bixbyite yttrium(III) oxide, Al_Y–Zr_Y complex, charge 0, spin 1/2, on the Y site with 6 O at a mean 2.28 Å and the Y site with 6 O at a mean 2.28 Å, about C1 symmetry, nucleus: Y with 6 O at 2.26 to 2.34 Å, 3.85 Å from the atom with the most spin by r2SCAN on HSE06 geometries (remark: hardly checked against measurements for such a metal; the orbital term is left out, and may be large; the isotropic part lacks core polarization) -> A_iso(⁸⁹Y) -18.5 MHz, ⁸⁹Y dipolar hyperfine coupling constant T (A∥ = A_iso + 2T) -0.94 MHz